Computed values

* WMo2VTe8 (P-6m2), Sb substituting for W, 1 in 4: PBEsol+DMFT largest persistent d-electron local moment in the paramagnet 0.822 μ_B, highest instantaneous on-site magnetic moment of the d electrons 2.033 μ_B
* Li$_{3}$Hg$_{2}$In$_{3}$S$_{8}$ (P$\bar{4}$): SevenNet-0 (machine-learned potential) Hill shear modulus 14.57 GPa, Hill Young's modulus E$_{H}$ 38.47 GPa, elastic modulus C$_{11}$ 45.92 GPa, elastic modulus C$_{12}$ 28.32 GPa, elastic modulus C$_{13}$ 30.71 GPa, elastic modulus C$_{33}$ 49.65 GPa
* Pt₂SeSO₈ (Amm2, #38): HSE06 excess enthalpy over a mechanical mixture of Cmcm PtSeO$_{4}$ and Cmcm PtSO$_{4}$ 1.718 meV/atom
* AuCu$_{6}$Sn$_{5}$ (P$\bar{6}$m2), Mn-for-Cu substitution (Mn$_{Cu}$) (site 1 of 3), 1 in 18: HSE06 energy of substitution 0.38 eV
* Ti$_{2}$Cr$_{2}$GaS$_{8}$ (Imm2), P-for-S substitution (P$_{S}$) (next to 2 Cr, 1 Ga and 1 Ti), 1 in 16: r2SCAN density of states within about 0.4 eV of the Fermi energy 0.173 states/eV per atom, degree of spin polarisation around E$_{F}$ 28.90 %, net μ$_{spin}$ per cell 12.74 μ_B, largest local spin magnetic moment μ$_{spin}$ 2.798 μ_B
* TaMoN (Cm), (010) surface, 7.3 Å film: optB88-vdW work function φ 4.09 eV
* Lu$_{2}$CAt$_{2}$ (P$\bar{3}$m1), freestanding sheet, 2 layers: r2SCAN+D3(BJ) E$_{vac}$ − E$_{CBM}$ 4.06 eV
* SnHg$_{3}$S$_{4}$ (I$\bar{4}$2m): r2SCAN cell length a 6.069 Å, unit-cell edge length c 12.07 Å, theoretical density 6.339 g/cm3, average distance from each atom to its closest neighbor 2.600 Å, minimum atomic pair distance r$_{min}$ 2.574 Å
* Pb4SeTe2S (Cmmm): HSE06 (remark: doubtful: it includes the strain energy of another functional's geometry) excess enthalpy over a mechanical mixture of Cmmm Pb$_{4}$SeTe$_{3}$ and Cmmm Pb$_{4}$SeS$_{3}$ 52.66 meV/atom
* AlB$_{4}$P$_{3}$As$_{2}$ (R3m): HSE06 calculated widest DOS gap near the Fermi level E$_{F}$ 0.844 eV, calculated E$_{LUMO}$ − E$_{HOMO}$ 0.844 eV
* TiSiC2 (Pmc21), (010) surface, 11.9 Å film: HSE06 E$_{surf}$ 2.28 J/m^2
* Hf$_{2}$TiCu$_{3}$Ga$_{3}$ (Amm2): HSE06 density of states within about 0.4 eV of the Fermi energy 0.264 states/eV per atom, excess enthalpy over a mechanical mixture of P$\bar{6}$2m HfCuGa and P$\bar{6}$2m TiCuGa 4.067 meV/atom